With binary-encounter-Bethe (BEB) theory on G0W0 levels//ωB97X-D3(BJ), we obtain for gaseous Fe(CO)(NO)2 (name: carbonyldinitrosyliron) (remark: not checked against measurements; spin-contaminated) a total electron ionization cross section at 10 eV of 0.293 Å², a total electron ionization cross section at 12 eV of 0.866 Å², a total electron ionization cross section at 15 eV of 1.73 Å², a total electron ionization cross section at 20 eV of 3.80 Å², a total electron ionization cross section at 30 eV of 7.63 Å² and a total electron ionization cross section at 50 eV of 11.4 Å².
Calculations on an O atom (bonded to 3 Ga; 3.10 Å from the defect) (the lower in coupling of 2 such) at interstitial H (charge -1; as H on metal; nearest metals Ga at 1.7 Å, Ga at 1.8 Å, Ga at 2.6 Å, Zn at 2.7 Å and In at 3.1 Å) in amorphous phase of In-Ga-Zn-O with 1:4:1 cation stoichiometry with DFT (r2SCAN) (remark: such values missed their lab check; a learned potential made the glass; usually not the lowest form at this charge) yield a ¹⁷O NMR quadrupolar coupling parameter C_Q of 5.67 MHz and an electric field gradient asymmetry parameter of 0.17.
With HSE06 on r2SCAN geometries, we obtain for a Ga atom (bonded to 5 O; 3.98 Å from the defect) at an O vacancy (charge +2; the missing O was bonded to 3 In; nearest metals In at 2.7 Å, In at 2.7 Å, Ga at 2.8 Å, In at 2.9 Å and In at 3.2 Å) in amorphous In-Ga mixed oxide with a molar In-to-Ga ratio of 1:1 (remark: such values missed their lab check; a learned potential made the glass) a ⁷¹Ga C_Q of -18.7 MHz.
Calculations on c-SrTiO3:Ta (Pm-3m) with Ta_Ti on 12.5% of Ti sites, 2.1×10²¹ cm⁻³ (periodically repeated neutral dopants, lattice constants fixed at the undoped r2SCAN values, no SOC) with DFT (r2SCAN) (remark: not checked against measurements; forms that distort the whole host were lower) yield a doping-induced valence band edge shift (aligned at the host cores) of -0.178 eV, a Bloch spectral weight of the VB edge of 99 %, a Ta share of the VB edge of 0.0 %, a conduction-band shift ΔEc relative to the undoped crystal, aligned at the host cores of 0.072 eV, a CBM spectral weight of 98 % and a fraction of the conduction band edge state on tantalum of 9.3 %.
With harmonic transition-state theory on optB88-vdW//rev-vdW-DF2, we obtain for the reaction Rh(MeCp)(chd)* → Rh(chd)* + (MeCp)* on Rh(111) precovered with 1.3 (MeCp) per nm² (1.57 nm² cell, chd: 1,3-cyclohexadiene) (remark: the same calculation in rev-vdW-DF2 missed its lab check on clean surfaces' barriers; any barrier to entering the layer is left out; the saddle is mainly another motion than the bond's breaking; may be too fast, as any rise to the separated fragments isn't counted) a log10 of the reactive sticking probability at 300 °C, assuming no blocking by the layer of -0.8.
Calculations on the O atom (of those within 4 Å) whose 1s level changes most at an O vacancy (charge 0) in amorphous phase of In-Ga-Zn-O with 4:1:1 cation stoichiometry with r2SCAN with half a core hole (remark: such values missed their lab check; a learned potential made the glass; some sites may ionize in a larger cell; some sites aren't minima in HSE06; some sites include a lasting rearrangement of the glass) yield a ⟨E_onset⟩ of the O K edge (mean of 3 sites coordinated to 3 In, σ_abs = 0.25 Mb, broadening 1 eV, aligned to exp. ZnO peak) of 530.81 eV, an O K-edge absorption onset averaged over the 3 sites bonded to 3 In and 1 Zn (0.25 Mb threshold, 1 eV broadening, calibrated to the measured ZnO peak) of 530.78 eV, a ⟨E_onset⟩ of the O K edge (mean of 6 sites coordinated to 4 In, σ_abs = 0.25 Mb, broadening 1 eV, aligned to exp. ZnO peak) of 530.98 eV, a 25-site mean of the normalised first moment M1/M0 of the O K-edge XAS (528–548 eV integration window, 1 eV broadening, calibrated against the measured ZnO peak) of 538.44 eV, an O K-edge XANES centroid energy (min. of 25 sites, range 528–548 eV, broadening 1 eV, calibrated to the expt. ZnO peak) of 537.54 eV and an O K-edge absorption centroid (528–548 eV, 1 eV broadening, calibrated to the measured ZnO peak, maximum over 25 sites) of 539.01 eV.
With RPBE//rev-vdW-DF2, we obtain for the reaction Ru(CO)4* → Ru(CO)3* + CO* on Ru(0001) precovered with 5.9 O per nm² (1.02 nm² cell) (remark: the layer rearranges into a higher form than its reference, and a lower one may exist; the clean surface's value is doubtful) a ΔETS relative to the clean surface (gas-phase reference for both) of 1.17 eV.
With r2SCAN on r2SCAN+rVV10 geometries, we obtain for a surface Al atom (bonded to 5 O, and to S of the adsorbate; 2.0 Å below the adsorbate-free surface's top heavy atom) beside intact adsorbed HexSH on amorphous Al2O3 with 7.2 OH per nm² (coverage 0.45 per nm²) (remark: one small patch, and a learned potential made the glass; the surface is metastable, as it has a lower form) an atoms-in-molecules (AIM) charge on Al in the ground state of 2.50 e and an atoms-in-molecules (AIM) charge on Al with the core vacancy present and its charge counted of 2.86 e.